Simulation summary

At the DFT-HSE06 level, Si on Hf's site next to a vacancy of O in HfSiO4 [I41/amd] (charge +1, spin 1/2, about Cs symmetry, nucleus: O with 1 Si at 1.62 Å and 2 Hf at 2.12 to 2.28 Å, 1.62 Å from the atom with the most spin, mean of 2 alike) (remark: this charge is never the stable one) shows a smallest-magnitude principal value of the ¹⁷O hyperfine tensor of -24.3 MHz, a principal component of A(¹⁷O) with the second-largest magnitude of -25.0 MHz, a principal component of A(¹⁷O) with the largest absolute value of -52.8 MHz and a core spin-polarisation contribution to A$_{iso}$(¹⁷O) of 7.07 MHz.
At the DFT-HSE06 level, the (H$_\text{i}$ + H$_\text{i}$) complex in α-quartz GeO$_{2}$ (charge +1, spin 1/2, about C1 symmetry, nucleus: O with 1 H at 0.98 Å and 2 Ge at 1.80 to 2.19 Å, 2.19 Å from the atom with the most spin) (remark: this charge is never the stable one) shows a smallest-magnitude principal value of the ¹⁷O hyperfine tensor of -202 MHz, a principal component of A(¹⁷O) with the second-largest magnitude of -203 MHz, a principal component of A(¹⁷O) with the largest absolute value of -253 MHz and a core spin-polarisation contribution to A$_{iso}$(¹⁷O) of 10.2 MHz.
According to DFT-HSE06, the (Cl$_\text{O}$ + Cl$_\text{O}$) complex in alpha-Al$_{2}$O$_{3}$ (charge +1, spin 1/2, about C1 symmetry, nucleus: O with 4 Al at 1.80 to 2.01 Å, 1.8 Å from the atom with the most spin) (remark: this charge is never the stable one) has a smallest-magnitude principal value of the ¹⁷O hyperfine tensor of -52.8 MHz, a principal component of A(¹⁷O) with the second-largest magnitude of -53.1 MHz, a principal component of A(¹⁷O) with the largest absolute value of -68.9 MHz and a core spin-polarisation contribution to A$_{iso}$(¹⁷O) of 2.98 MHz.
According to DFT-HSE06, the (Nb$_\text{Hf}$ + N$_\text{O}$) complex in monoclinic HfO$_{2}$ (charge +1, spin 1/2, on the O site with 3 Hf at a mean 2.08 Å, about C1 symmetry, nucleus: O with 3 Hf at 2.02 to 2.16 Å, 2.8 Å from the atom with the most spin) (remark: this charge is never the stable one) has a smallest-magnitude principal value of the ¹⁷O hyperfine tensor of -4.35 MHz, a principal component of A(¹⁷O) with the second-largest magnitude of -4.64 MHz, a principal component of A(¹⁷O) with the largest absolute value of -18.8 MHz and a core spin-polarisation contribution to A$_{iso}$(¹⁷O) of 3.83 MHz.
At the DFT-HSE06 level, the (Si$_\text{Zr}$ + Ge$_\text{Zr}$) complex in monoclinic O$_{2}$Zr [No. 14] (charge +1, spin 1/2, about C1 symmetry, nucleus: O with 3 Zr at 2.12 to 2.25 Å and 1 O at 2.14 Å, with the most spin) shows a smallest-magnitude principal value of the ¹⁷O hyperfine tensor of 12.5 MHz, a principal component of A(¹⁷O) with the second-largest magnitude of 13.2 MHz, a principal component of A(¹⁷O) with the largest absolute value of -263 MHz and a core spin-polarisation contribution to A$_{iso}$(¹⁷O) of 79.1 MHz.
At the DFT-HSE06 level, Co on Hf's site in HfZrO4 [Pc] (polar orthorhombic phase, Hf and Zr in alternate (001) planes, charge 0, spin 5/2, about C1 symmetry, nucleus: O with 1 Co at 2.00 Å, 1 Hf at 2.35 Å and 1 Zr at 2.37 Å, 2.0 Å from the atom with the most spin) (remark: a lower, rearranged state exists) shows a smallest-magnitude principal value of the ¹⁷O hyperfine tensor of 0.06 MHz, a principal component of A(¹⁷O) with the second-largest magnitude of 6.82 MHz, a principal component of A(¹⁷O) with the largest absolute value of -66.7 MHz and a core spin-polarisation contribution to A$_{iso}$(¹⁷O) of 24.2 MHz.
According to DFT-HSE06, Re on Mg's site in MgO [Fm-3m] (charge +2, spin 3/2, about Oh symmetry, nucleus: O with 1 Re at 2.04 Å and 5 Mg at 2.15 to 2.22 Å, 2.04 Å from the atom with the most spin, mean of 6 alike) has a smallest-magnitude principal value of the ¹⁷O hyperfine tensor of 4.62 MHz, a principal component of A(¹⁷O) with the second-largest magnitude of -5.25 MHz, a principal component of A(¹⁷O) with the largest absolute value of -5.25 MHz and a core spin-polarisation contribution to A$_{iso}$(¹⁷O) of 3.68 MHz.
At the DFT-HSE06 level, the (Be$_\text{Ga}$ + Be$_\text{Ga}$) complex in beta-Ga$_{2}$O$_{3}$ [No. 12] (charge -1, spin 1/2, on the Ga site with 4 O at a mean 1.84 Å and the Ga site with 4 O at a mean 1.84 Å, about Cs symmetry, nucleus: O with 2 Be at 1.81 Å and 1 Ga at 2.12 Å, with the most spin) shows a smallest-magnitude principal value of the ¹⁷O hyperfine tensor of 70.9 MHz, a principal component of A(¹⁷O) with the second-largest magnitude of 73.4 MHz, a principal component of A(¹⁷O) with the largest absolute value of -327 MHz and a core spin-polarisation contribution to A$_{iso}$(¹⁷O) of 114 MHz.
According to DFT-HSE06, the (Zn$_\text{Sn}$ + N$_\text{O}$) complex in rutile O$_{2}$Sn [No. 136] (charge +2, spin 1/2, about C1 symmetry, nucleus: O with 1 N at 1.35 Å and 2 Sn at 2.14 to 2.30 Å, 1.35 Å from the atom with the most spin) has a smallest-magnitude principal value of the ¹⁷O hyperfine tensor of 7.75 MHz, a principal component of A(¹⁷O) with the second-largest magnitude of 10.3 MHz, a principal component of A(¹⁷O) with the largest absolute value of -89.5 MHz and a core spin-polarisation contribution to A$_{iso}$(¹⁷O) of 26.2 MHz.
According to DFT-HSE06, an Os$_\text{Zn}$ center in zincite (OZn) (charge +1, spin 3/2, about Cs symmetry, nucleus: O with 3 Zn at 1.95 to 2.07 Å and 1 Os at 1.96 Å, 1.96 Å from the atom with the most spin, mean of 2 alike) (remark: the ground state is unsure) has a smallest-magnitude principal value of the ¹⁷O hyperfine tensor of -2.74 MHz, a principal component of A(¹⁷O) with the second-largest magnitude of -11.5 MHz, a principal component of A(¹⁷O) with the largest absolute value of -17.1 MHz and a core spin-polarisation contribution to A$_{iso}$(¹⁷O) of 6.78 MHz.
According to DFT-HSE06, Pt on Ti's site in rutile TiO2 [P42/mnm] (charge +2, spin 1, about C1 symmetry, nucleus: O with 3 Ti at 1.92 to 1.99 Å, 2.77 Å from the atom with the most spin, mean of 2 alike) has a smallest-magnitude principal value of the ¹⁷O hyperfine tensor of 0.36 MHz, a principal component of A(¹⁷O) with the second-largest magnitude of 0.42 MHz, a principal component of A(¹⁷O) with the largest absolute value of -4.26 MHz and a core spin-polarisation contribution to A$_{iso}$(¹⁷O) of 1.24 MHz.
At the DFT-HSE06 level, the (Li$_\text{i}$ + Zr$_\text{Si}$) complex in alpha-quartz O$_{2}$Si (charge 0, spin 1/2, about C2 symmetry, nucleus: O with 2 Si at 1.62 Å, 3.51 Å from the atom with the most spin, mean of 2 alike) shows a smallest-magnitude principal value of the ¹⁷O hyperfine tensor of -1.18 MHz, a principal component of A(¹⁷O) with the second-largest magnitude of -1.29 MHz, a principal component of A(¹⁷O) with the largest absolute value of -2.51 MHz and a core spin-polarisation contribution to A$_{iso}$(¹⁷O) of 0.18 MHz.
According to DFT-HSE06, Al on Si's site next to a vacancy of O in ZrSiO4 [I41/amd] (charge 0, spin 1/2, about Cs symmetry, nucleus: O with 1 Al at 1.71 Å and 2 Zr at 2.12 to 2.14 Å, 1.71 Å from the atom with the most spin) has a smallest-magnitude principal value of the ¹⁷O hyperfine tensor of -22.4 MHz, a principal component of A(¹⁷O) with the second-largest magnitude of -22.7 MHz, a principal component of A(¹⁷O) with the largest absolute value of -46.8 MHz and a core spin-polarisation contribution to A$_{iso}$(¹⁷O) of 5.68 MHz.
At the DFT-HSE06 level, Fe on La's site in hexagonal La2O3 [P-3m1] (charge +1, spin 3, about Cs symmetry, nucleus: O with 1 Fe at 1.90 Å and 3 La at 2.49 to 2.67 Å, 1.9 Å from the atom with the most spin, mean of 2 alike) shows a smallest-magnitude principal value of the ¹⁷O hyperfine tensor of -6.77 MHz, a principal component of A(¹⁷O) with the second-largest magnitude of -9.78 MHz, a principal component of A(¹⁷O) with the largest absolute value of -10.3 MHz and a core spin-polarisation contribution to A$_{iso}$(¹⁷O) of 5.25 MHz.
At the DFT-HSE06 level, an Os$_\text{Ti}$ center in tetragonal O$_{3}$SrTi [No. 140] (charge +1, spin 3/2, about C1 symmetry, nucleus: O with 2 Ti at 1.88 to 2.03 Å and 2 Sr at 2.68 to 2.70 Å, 4.27 Å from the atom with the most spin, mean of 2 alike) (remark: some of the distortion may be the host's own) shows a smallest-magnitude principal value of the ¹⁷O hyperfine tensor of 0.07 MHz, a principal component of A(¹⁷O) with the second-largest magnitude of 0.08 MHz, a principal component of A(¹⁷O) with the largest absolute value of -1.11 MHz and a core spin-polarisation contribution to A$_{iso}$(¹⁷O) of 0.22 MHz.